{"compound": "gaseous WH2F3⁻", "system": "singlet, anion of: trifluorodihydridotungsten", "method": "ωB97X-D3(BJ)", "remark": "a ground state's spin is unsure", "largest F-W-H angle [degrees]": 146, "H-W-H angle [degrees]": 68}
{"compound": "gaseous WHF3⁻", "system": "doublet, anion of: trifluorohydridotungsten", "method": "ωB97X-D3(BJ)", "remark": "a ground state's spin is unsure", "largest F-W-H angle [degrees]": 180}